SnK2Se3 (P-1), neutral tin self-interstitial (Sn(i)), 36-atom cell by HSE06 -> largest displacement of a host atom 1.733 Å
In4Ti5, (110)-cut slab, about 7 Å thick, with Sn for the outermost In by PBEsol -> density of electronic states g(E) within roughly 0.2 eV on either side of the Fermi level 1.194 states/eV per atom
TlMoOI4 (P1) by PBEsol+DMFT (remark: not the ground state) -> largest screened d-shell local moment in the paramagnetic phase 0.916 Bohr magnetons, largest instantaneous d-electron local moment 1.794 Bohr magnetons
CdPb2S3 (100) surface (Imm2), 4.2 Å film by HISS -> calculated bandgap 2.80 eV
Rb2SrCaAs2 (P-4m2), S substituting for As, 1 in 8 by HSE06 -> calculated largest Eg near the Fermi energy 1.351 eV, calculated energy gap between occupied and unoccupied states 0.000 eV
In3Te (R-3m), neutral hydrogen in an interstitial position (H(i)), 28-atom cell by r2SCAN -> largest displacement of a host atom 0.302 Å
CuY3O6 (P-1) by PBEsol -> bulk modulus B0 149 GPa
Mn2PbCl6 (P-31m) by PBEsol -> minimum optical phonon frequency ω_min at the Γ point (imaginary modes negative) 47.06 cm^-1
Sb3Se4 (R-3m), S substituting for Se (3-fold site), 1 in 16 by rVV10 -> density of electronic states g(E) within roughly 0.4 eV on either side of the Fermi level 0.439 states/eV per atom
InAlSr6O2 (Fm-3m) by SevenNet-l3i5 (machine-learned potential) -> Hill-averaged shear modulus GH 21.33 GPa, VRH Young's modulus 53.91 GPa, highest Γ-point phonon frequency of the simulation cell 266.3 cm^-1, excess enthalpy over a mechanical mixture of Pm-3m Sr3InO and Pm-3m Sr3AlO -2.563 meV per atom, νH 0.264, longitudinal wave velocity of the polycrystalline aggregate 4.038 km s⁻¹
Ta6W5Ru (Immm) by AM05 -> density of electronic states g(E) within roughly 0.4 eV on either side of the Fermi level 0.564 states/eV per atom
Si3C (P-6m2), phosphorus-on-carbon substitution (P(C)), 1 in 8 by r2SCAN -> density of electronic states g(E) within roughly 0.4 eV on either side of the Fermi level 0.125 states/eV per atom
AlCuPtTi (110) surface (F-43m), 8.6 Å film by PBEsol -> surface energy σ 1.89 J m⁻²
Al3PtTi2 (P63/mmc) by PBEsol -> density of electronic states g(E) within roughly 0.4 eV on either side of the Fermi level 0.952 states/eV per atom, near-EF spin polarization -2.68 %, maximum local spin moment 0.197 Bohr magnetons
CrMnO4 (Cmcm) by TM (remark: not the ground state) -> maximum local spin moment 4.095 Bohr magnetons
Pd3Ti3Ge2Si (P-62m) by MS2 (remark: doubtful: the average over energy may be far from the value at the Fermi level itself, and can even change the other way) -> density of electronic states g(E) within roughly 0.4 eV on either side of the Fermi level 0.594 states/eV per atom
MnBaAs2O8 (C2/m) by r²SCAN+rVV10 (remark: not the ground state) -> average volume per atom 13.6 Å³/atom
MoTi4C4N (R-3m), tungsten-on-molybdenum substitution (W(Mo)), 1 in 4 by SG4 -> density of electronic states g(E) within roughly 0.4 eV on either side of the Fermi level 0.335 states/eV per atom
TiMnS4 (P2/m), As substituting for S (next to 1 Mn and 2 Ti), 1 in 24 by r2SCAN -> density of electronic states g(E) within roughly 0.4 eV on either side of the Fermi level 0.239 states/eV per atom, near-EF spin polarization 30.02 %, M_tot per cell 17.1 Bohr magnetons, maximum local spin moment 3.051 Bohr magnetons
CuAu (110) surface (I41/amd), 12.0 Å film by rev-vdW-DF2 -> calculated bandgap 0.00 eV
IrCoSi4 (P4/mmm), copper-on-iridium substitution (Cu(Ir)), 1 in 4 by PBEsol -> ΔE_sub 1.55 eV
MgZn2O3 (Pm), Hg substituting for Zn (site 4 of 4), 1 in 16 by LDA (remark: doubtful: it includes the strain energy of another functional's geometry) -> ΔE_sub 2.84 eV
InAlAsSb (Pmn21), (110) surface, 15.0 Å film by r2SCAN -> E_vac − E_CBM 3.89 eV
BiCaO2I (100) surface (I4mm), 9.9 Å film by r²SCAN+D3(BJ) -> VBM depth below vacuum 4.31 eV